Computed values

Crystal  Space group  Case  Theory  Remark  Result
the reaction CHOH* → COH* + H* on Sc/Si-terminated ScSi(010) (axes c < a < b)  -  -  harmonic transition-state theory on r²SCAN+rVV10//rev-vdW-DF2  the same calculation in rev-vdW-DF2 missed its lab check on barriers  log10 kf(200 °C) in s⁻¹ 3.8; log10 kf(300 °C) in s⁻¹ 5.5; log10 kf(400 °C) in s⁻¹ 6.7
beta-trisilicon tetranitride  No. 176  nitrogen antisite on the silicon site, charge -3  r2SCAN  such values missed their lab check  initial-state N 1s core-level binding energy shift relative to the pristine crystal for an atom 3.1 Å from the defect center -1.54 eV; initial-state N 1s core-level binding energy shift relative to the pristine crystal for an atom 3.4 Å from the defect center -1.50 eV
ZrSi2  Cmcm  Zr-Si divacancy  r2SCAN  not checked against measurements  association energy for Si vacancy and Zr vacancy (positive = bound) -0.23 eV
a 5-atom Au cluster on Ta(110)  -  unreacted with the surface  RPBE  the same calculation in r2SCAN+rVV10 missed its lab check  energy of the heaped or upright form less the flat-lying form 1.37 eV